Simulation summary

| crystal | space group | case | method | remark | result |
|---|---|---|---|---|---|
| perovskite SrTiO₃:Ba (1 Ba_Sr per 4 f.u.) | - | (001) film clamped to the lattice of SrRuO3, space group Pm, pseudocubic axes a ≤ b, single domain at 0 K and fixed strain | r2SCAN+rVV10 with PBEsol's Born charges and ε∞ | this method missed its lab check; for one orientation of the dopants; the cell is polar, so this may be a frozen ferroelectric's response; omits the quantum motion that keeps real SrTiO3 non-polar | smallest eigenvalue of the static dielectric tensor 83.1; median eigenvalue of the static permittivity tensor ε_s 950; largest principal static dielectric constant 1340 |
| ZnInGaO₄ | #160 | Au on the In site (Au_In), orientationally averaged, ordered configuration, 1×10²⁰ cm⁻³ defects in the +2 charge state, without scattering by free carriers | PBEsol (partly with r2SCAN force constants) + T-matrix and Boltzmann transport | the same calculation in r2SCAN missed its lab check on dopants that give free carriers; the defect's scattering is probably a little low; the change in the bonds probably reaches beyond the atoms calculated; the real, disordered material conducts heat much less well | lattice thermal conductivity κ_L at room temperature for a boundary mean free path of 20 nm 4.78 W m⁻¹ K⁻¹; lattice thermal conductivity κ_L at room temperature for a boundary mean free path of 100 nm 8.10 W m⁻¹ K⁻¹; lattice thermal conductivity κ_L at room temperature for a boundary mean free path of 1000 nm 13.6 W m⁻¹ K⁻¹ |
| breaking of the silicon-silicon bond in Si(OH)₃-SiH₃ (a molecular model of silicon) by liquid water | - | extra explicit H2O: 3, medium: pure water, mechanism: associative | LC-ωPBE-D3(BJ)/SMD//B3LYP-D4 | this method missed its lab check; the change with temperature is unreliable | per-bond log10 TST rate (rate in s⁻¹) in water alone at T = 80 °C -5.2; per-bond log10 TST rate (rate in s⁻¹) in water alone at T = 160 °C -3.5 |
| Ga-Sb bond breaking by acid hydrolysis (H₃O⁺, aqueous) in the Ga(OH)₂(H₂O)-SbH₂ cluster model of GaSb | - | 3 extra explicit H2O, [etchant] = 1 M, hydrolysis pathway | LC-ωPBE-D3(BJ)/SMD//B3LYP-D4 | this method missed its lab check; the change with temperature is unreliable; the metal has fewer neighbors than in many solids, so may react far more easily than its film; the metal may hold too few waters; ωB97M-V's barriers on metals are below measured ones | log₁₀(k_TST/s⁻¹) per bond (80 °C, [etchant] = 1 M) 1.1; log₁₀(k_TST/s⁻¹) per bond (160 °C, [etchant] = 1 M) 1.3 |
| bare Ru(0001) | - | reaction Ru(tmm)(CO)3 → Ru(tmm)(CO)2* + CO* (Ru(tmm)(CO)3 = tricarbonyl(trimethylenemethane)ruthenium) at a full inhibitor layer of butanal (bound by butanal → C4H7O* + ½ H2; 3.8 per nm²), 1.57 nm² cell, gas at 10 Pa | transition-state theory on r2SCAN+rVV10 | not checked against measurements; from a constrained structure, not a true saddle; the inhibitors move aside, over an unknown barrier; the top may be a constrained point on the way into the layer; with estimated vibrations | log10(r_net / s⁻¹) per site at 150 °C, competing reactions neglected -18.9; log10(r_net / s⁻¹) per site at 250 °C, competing reactions neglected -15.6; log10(r_net / s⁻¹) per site at 350 °C, competing reactions neglected -13.2 |
| the gas-phase reaction SbH2Et → SbH3 + C2H4 | - | - | transition-state theory on r2SCAN-D4//PBE0-D3(BJ) | not checked against measurements | log10 of the high-pressure-limit unimolecular rate constant k∞ in s⁻¹ at 200 °C -11.2; log10 of the high-pressure-limit unimolecular rate constant k∞ in s⁻¹ at 300 °C -6.9; log10 of the high-pressure-limit unimolecular rate constant k∞ in s⁻¹ at 400 °C -3.8 |
| 4H-SiC | - | Sn on the C site (Sn_C), polytype 4H, h site of the C sublattice, defect charge +1, spin moment 1 μ_B | r2SCAN + T-matrix | not checked against measurements; the defect's scattering is probably a little low; a weak resonance can come from the cell's size; leaves out scattering by the defect's spin or reorientation; rough, as its electronic state depends on the k-points | resonant frequency of phonon–defect scattering 3.6 THz |
| OH-terminated amorphous HfO₂ (6.7 OH nm⁻²) | - | reaction O-H* + Hf(MeCp)2Me(OMe) → O-Hf(MeCp)2(OMe)* + CH4 (Hf(MeCp)2Me(OMe) = methoxo(methyl)bis(methylcyclopentadienyl)hafnium) at a full inhibitor layer of butanethiol (bound by BuSH + OH* → C4H9S* + H2O; 3.3 per nm²), simulation cell cross-section 1.19 nm² | HSE06-D3(BJ)//r2SCAN+rVV10 | not checked against measurements; a surface atom is drawn up, over an unknown barrier; one patch of a glass that a learned potential made | reaction energy with the products still adsorbed, referenced to the separated reactants -0.67 eV |
| Ga₂O₃ in the amorphous phase | - | O atom (neighbours Ga at 1.84 Å (which has 4 O), Ga at 1.91 Å (3 O), Ga at 1.91 Å (5 O); 2.94 Å from the defect) at an O vacancy (charge +1; the missing O was bonded to 3 Ga; nearest metals Ga at 1.7 Å, Ga at 2.3 Å, Ga at 3.1 Å, Ga at 3.3 Å and Ga at 3.6 Å) | HSE06 on r2SCAN geometries | a learned potential made the glass; this form is never the stable one in HSE06 | spin-up minus spin-down s-electron count in the atomic PAW sphere 0.007 electrons; atomic p spin population (PAW sphere) 0.046 electrons |
| XeF₂ on am-SiO₂ with a surface Si-CH₃ concentration of 4.1×10¹⁴ cm⁻² | - | adsorbed as the whole molecule, 0.69 per square nanometre | r2SCAN+rVV10 | not checked against measurements; one small patch, and a learned potential made the glass; at best metastable, as a reacted form is lower in r2SCAN+rVV10 | adsorption energy (negative if bound) -0.49 eV |
| isolated Mn⁰–Y⁰ atom pair | - | head-on impact, CM-frame energies, lowest electronic state obtained | scalar-relativistic LDA | not checked against measurements | r_min at 1000 eV 0.581 Å; r_min at 3000 eV 0.4021 Å |
| an O vacancy near the interface of amorphous HfO2 on amorphous InGaZnO4 | - | 5.1 Å into the amorphous InGaZnO4 from interface 1, at a site bonded to 2 Ga + 1 In + 1 Zn | r2SCAN | one site in one model; shallow levels aren't counted; the defect moves or rebonds away from this site; a lower structure may be missing | q for E_VBM ≤ E_F ≤ E_CBM in a-InGaZnO₄ 2 e |
| Li₂BaSi | #59 | r2SCAN-relaxed structure, a < c < b | LAK | its Fermi surface is small, so slight doping could change this greatly | areal ballistic conductance for transport normal to the (001) plane 0.0110 ×10¹⁵ S/m²; areal ballistic conductance for transport normal to the (100) plane 0.0177 ×10¹⁵ S/m²; areal ballistic conductance for transport normal to the (010) plane 0.00969 ×10¹⁵ S/m²; areal ballistic conductance for transport normal to the (110) plane 0.0159 ×10¹⁵ S/m²; areal ballistic conductance for transport normal to the (101) plane 0.0164 ×10¹⁵ S/m²; areal ballistic conductance for transport normal to the (011) plane 0.0123 ×10¹⁵ S/m² |
| the gas-phase dissociative ionization e⁻ + InCl(NEt2) → In(NEt2) + Cl⁺ + 2 e⁻ | - | - | r2SCAN-D4//ωB97X-D3(BJ) | not checked against measurements | reaction threshold energy from thermochemistry at 0 K 15.67 eV |
| wurtzite GaN with 8.33% Mg and 8.33% Hf on the cation sublattice | - | (0001) film, biaxial strain ε = -2%, one Ga₄₀Mg₄Hf₄N₄₈ quasirandom cell, no domain walls | r2SCAN | not checked against measurements | C11 349 GPa; C12 157 GPa; C13 112 GPa; C33 361 GPa; C44 80 GPa |
| GaAs | #216 | ordered alloy with Be substituting for 1 of 8 Ga atoms, Ga₇BeAs₈ (F4̄3m), uncharged cell, pure shear stress on (111) along [112̄], other stresses zero | RPBE | not checked against measurements; earlier instabilities weren't tested | theoretical shear strength at the first true-stress peak 5.51 GPa; engineering shear strain at peak shear stress 35 %; relative change in ideal shear strength τ_max vs. the pure host 3.9 % |
| gas-phase ion-pair formation e⁻ + GeMe2I2 → GeMe2I⁺ + I⁻ + e⁻ | - | - | ωB97M-V//ωB97X-D3(BJ) | not checked against measurements | reaction threshold energy from thermochemistry at 0 K 6.67 eV |
| diamond cubic Si | Fd-3m | Sn on Si's site next to interstitial C, in its lowest form at each charge | r2SCAN | - | relaxation volume in charge state 0 19.4 Å^3; minimum dE_f/dε over defect orientations for biaxial tensile strain in the (001) plane, charge state 0 -237 meV/%; biaxial strain coefficient of the defect formation energy ((001) plane, tensile positive), highest value over all orientations, charge state 0 30 meV/%; lowest slope of formation energy vs. tensile strain among defect orientations, uniaxial stress along [110], charge 0 -147 meV/%; rate of change of the formation energy with uniaxial-stress tensile strain along [110], q = 0, highest value over orientations 67 meV/% |
| Si-O bond breaking by acid hydrolysis (H₃O⁺, aqueous) in the Si(OSiH₃)₂(OH)-OSiH₃ cluster model of SiO₂ | - | 1 M etchant, 3 more waters treated explicitly, associative channel | ωB97M-V/SMD//B3LYP-D4 | this method missed its lab check; probably too high, as the hydronium must stay beside the bond | ΔG‡ component at 25 °C from the electronic energy in vacuum -27.5 kJ/mol; continuum solvation contribution to ΔG‡ at 25 °C 48.4 kJ/mol; ΔZPVE term in ΔG‡ (25 °C) 4.8 kJ/mol; thermal enthalpy term ΔH‡_therm of the Gibbs energy of activation at 25 °C -5.3 kJ/mol; entropic contribution (−TΔS‡) to the Gibbs free energy of activation at 25 °C 67.7 kJ/mol |
| TaSi₂ | #180 | substitutional F on the Si site at a stacking fault on the (0001) plane, R = 1/6[21̄1̄0] | RPBE on r2SCAN geometries | not checked against measurements; a lower structure may be missing | E_seg at the site nearest the fault plane, negative for binding -0.392 eV |
| amorphous Si3N4 with 4.3 NH2 and 4.3 NH per nm² | - | reaction [C5H7O2]* + Mo(NtBu)2(NMe2)2 → NMe2* + [C5H7O2]Mo(NtBu)2(NMe2) (Mo(NtBu)2(NMe2)2 = bis(tert-butylimido)bis(dimethylamido)molybdenum) at a full inhibitor layer of acetylacetone (enol) (bound by Hacac + NH2* → C5H7O2* + NH3; 3.4 per nm²), less one molecule per cell,, 1.16 nm² cell, gas at 10 Pa | transition-state theory on rev-vdW-DF2//r2SCAN+rVV10 | not checked against measurements; crowded by its periodic images; from a constrained structure, not a true saddle; its edge-sharing tetrahedra may be unusually reactive; one patch of a glass that a learned potential made; the slab has a lower form; with estimated vibrations | base-10 logarithm of the unimolecular rate constant from the adsorbed state in s⁻¹ at 250 °C -32.7 |
| monoclinic (P21/c) HfO2 with Lu on 3.12% of the cation sites and Ta on 3.12% of the cation sites | - | stress-free, one quasi-random Hf30LuTaO64 cell | HSE06 | - | average clamped static dielectric constant 17.2; lowest principal static κ at fixed strain 14.4; intermediate principal static dielectric constant (strain-clamped) 17.7; largest principal static relative permittivity ε^S 19.5 |
| CHNH2 adsorbed on Si-terminated C49-TiSi2(021) (axes a < c < b) | - | - | rev-vdW-DF2 | - | q_ads (Bader) -0.82 e; work function change upon adsorption at one adsorbate per 1.36 nm² -0.52 eV; maximum harmonic vibrational wavenumber of the adsorbate 3442 cm⁻¹ |
| amorphous In-Ga-Zn-O (In:Ga:Zn = 3:1:1) | - | O atom (bonded to 2 In and 2 Zn; 2.82 Å from the defect) at an O vacancy (charge +2; the missing O was bonded to 1 In and 2 Ga; nearest metals Ga at 2.0 Å, In at 2.1 Å, Ga at 2.3 Å, Zn at 2.7 Å and In at 3.4 Å) | r2SCAN | such values missed their lab check; a learned potential made the glass; the sign means little, as η is near 1 | ¹⁷O QCC (C_Q) 3.08 MHz; EFG asymmetry parameter η 0.97 |
| the gas-phase ion-pair formation e⁻ + InCl3(OH2) → InCl2(OH2)⁺ + Cl⁻ + e⁻ | - | - | PBE0-D3(BJ)//ωB97X-D3(BJ) | not checked against measurements | reaction threshold energy from thermochemistry at 0 K 7.53 eV |
| the reaction MoH((CH3)3CN)2Cl* + H* → Mo((CH3)3CN)2Cl* + H2* on Mo(110) | - | - | rev-vdW-DF2 | this method puts whole depositions too far uphill; a ligand is bound by another atom than usual | surface reaction energy ΔE, each adsorbate in its own cell 1.37 eV |
| the aqueous cleavage of the Si-N bond of SiF-NH at a corner of the cage Si4(NH)6, whose other corners bear H (a cluster model of silicon nitride) by water | - | 3 further explicit waters, in pure water, associative path | PBE0-D3(BJ)/SMD//B3LYP-D4 | this method missed its lab check; ωB97M-V's Si-N barriers are far below those from measured etch rates | overall free-energy barrier ΔG‡ (25 °C, largest climb from the reactants or any earlier minimum) 68.4 kJ/mol; per-bond log10 TST rate (rate in s⁻¹) in water alone at T = 25 °C 0.8 |
| wurtzite AlN with 16.7% Be and 16.7% Zr on the cation sublattice | - | σ = 0, single SQS configuration, Al₃₂Be₈Zr₈N₄₈ | r2SCAN+rVV10 | - | mean basal-plane Born effective charge of N (⊥ c) -2.70 e; mean Z*_33 of N (3 ∥ c) -2.90 e |
| Rh(CH2CHCH2)3 adsorbed on Rh(111) precovered with 10.2 O per nm² | - | 1.57 nm² cell | optB88-vdW//rev-vdW-DF2 | the same calculation in rev-vdW-DF2 missed its lab check on clean surfaces; it may split as it lands | change in adsorbate binding energy from the clean surface (positive = weakened, negative = strengthened) -0.13 eV |
| NbTe₄ | #124 | r2SCAN lattice parameters and atomic positions | LAK | without dispersion, so weakly bound layers or chains may lie too far apart | resistivity–mean free path product for transport along a, constant-λ approximation 72.8 ×10⁻¹⁶ Ω m²; resistivity–mean free path product for transport along c, constant-λ approximation 23.1 ×10⁻¹⁶ Ω m²; product of bulk resistivity and electron mean free path ρ_0λ (constant λ, conductivity averaged over directions) 42.4 ×10⁻¹⁶ Ω m² |
| the gas-phase dissociative electron attachment e⁻ + TaCl4(dmae) → TaCl4⁻ + dmae | - | dmae: 2-dimethylaminoethoxo | PBE0-D3(BJ)//ωB97X-D3(BJ) | not checked against measurements; the double hybrid and the other functionals disagree; a ground state's spin is unsure | reaction threshold energy from thermochemistry at 0 K 2.90 eV |
| aluminum at the coincidence interface of copper (111) with silicon-terminated 3C-SiC(111) | - | most stable solute position, Γ = 1/0.72 atoms/nm², 13:9 interface supercell, twisted by 13.9°, SiC lattice strained -1.4% and -1.4% | r2SCAN | an idealized interface, with no sites tried inside the SiC | distance from the Al solute to the nearest Cu atom 2.54 Å; Bader charge of solute Al 1.72 e; Voronoi volume of the Al solute 11.7 Å^3 |